Simulation summary

Within r²SCAN+rVV10, Mg4Se3S in R3m, rhombohedral is found to have an electron effective mass of 0.24 m_0. NpGaIn2Cl6 in R3, rhombohedral was studied in r²SCAN+rVV10, where its electron effective mass equals 15.00 m_0. Ag2PtF6 in P42/mnm was studied in r2SCAN, where its electron effective mass equals 1.40 m_0. TlSr2FeO5 in Cmc21 was studied in r²SCAN+U, where its electron effective mass equals 0.44 m_0. Within r2SCAN, Sr3MgTa2O9 in P-3m1 is found to have an electron effective mass of 0.80 m_0. Ag2HPO4 in P3_112, trigonal was studied in r2SCAN, where its electron effective mass equals 0.56 m_0. Within r²SCAN+rVV10, C13H9BF2N2O in Cc, monoclinic is found to have an electron effective mass of 4.20 m_0. Ca2CrO7P in Cm, monoclinic was studied in r²SCAN+U, where its electron effective mass equals 4.30 m_0. PbCs2Br6 in Fm-3m, cubic was studied in r²SCAN+rVV10, where its electron effective mass equals 0.27 m_0. SnIn2MgAs4 in I-42m, tetragonal was studied in r²SCAN+rVV10, where its electron effective mass equals 0.06 m_0. NaGdRe4O16·4H2O in P-4n2, tetragonal was studied in r2SCAN, where its electron effective mass equals 44.00 m_0. C17H16ClNO2 in P-1, triclinic was studied in r²SCAN+rVV10, where its electron effective mass equals 3.80 m_0.